Calculated properties

Formula; Space group; Case; Functional; Remark; Highest-frequency Γ mode without LO–TO splitting [cm-1]
In2PAs; P-4m2, No. 115; +0.75% [001] uniaxial strain; PET-OMat-S (machine-learned potential); without LO-TO splitting; 281
H4MgZnO4; C2/m; -; SevenNet-l3i5+D3(BJ) (machine-learned potential); without LO-TO splitting; 3720
Li2HCl; R-3m, No. 166; +2% [1-100] uniaxial strain; PBEsol; without LO-TO splitting; 744
Cd2SeTe; P-4m2; -; Stillinger-Weber (force field); without LO-TO splitting; 242
YInAlSb3; I4mm, No. 107; -; PET-OMAD-S (machine-learned potential); without LO-TO splitting; 196
Al4P3N; P-43m, No. 215; -; PBE; without LO-TO splitting; 499
L12 Fe3Ge; -; -; PBEsol; without LO-TO splitting; 290
InTlNSb; P3m1, No. 156; -; PBE+D3(BJ); without LO-TO splitting; 488
HgZnTe2; P3m1, No. 156; with the lattice vectors of CdZnTe2; PBEsol; without LO-TO splitting; 174
CdZn2In2O6; R3m, No. 160; -; SevenNet-l3i5 (machine-learned potential); without LO-TO splitting; 615
Sr2ZrSnO6; Amm2; -; rigid-ion Morse (force field); without LO-TO splitting; 918
BaPbSn2O6; P4/mmm, No. 123; -; MACE-MPA-0 (machine-learned potential); without LO-TO splitting; 664